Computed values

* Na2O (Fm-3m): LAK (remark: doubtful) hole mass (harmonic mean over directions) 5.651 m_e
* rock-salt BaTe, uniaxially strained by +0.75% along [110]: PBEsol hole mass (harmonic mean over directions) 0.364 m_e, shear modulus (Hill average) 17.77 GPa, Young's modulus (Hill average) 44.95 GPa, energy relative to the unstrained cell 0.235 meV/atom, uniaxial stress, positive in tension 0.262 GPa
* GaBNP (#156), under biaxial strain of -1.5% in the (0001) plane: PBEsol hole mass (harmonic mean over directions) 0.396 m_e, shear modulus (Hill average) 123.2 GPa, Young's modulus (Hill average) 302.4 GPa, elastic constant C11 384.6 GPa, elastic constant C12 99.83 GPa
* gallium yttrium nitride GaYN2 (#115): PBE hole mass (harmonic mean over directions) 1.492 m_e, shear modulus (Hill average) 35.14 GPa, Young's modulus (Hill average) 96.83 GPa, elastic constant C11 218.0 GPa, elastic constant C12 65.43 GPa
* lutetium yttrium oxide LuYO3 (#156): SCAN hole mass (harmonic mean over directions) 0.933 m_e
* CaMg2N2 (P-3m1): r²SCAN hole mass (harmonic mean over directions) 0.583 m_e
* tetragonal PbTiO3, biaxially strained by +2% in the (001) plane, cell otherwise fixed: vdW-DF2 hole mass (harmonic mean over directions) 0.560 m_e
* zinc-blende ZnS (F-43m), -1.5% biaxial strain in the (001) plane: PBEsol hole mass (harmonic mean over directions) 0.366 m_e, energy relative to the unstrained cell 3.143 meV/atom; vs expt.: unstrained ZnS (zincblende, F-43m): hole mass = 0.59 m_e (300 K)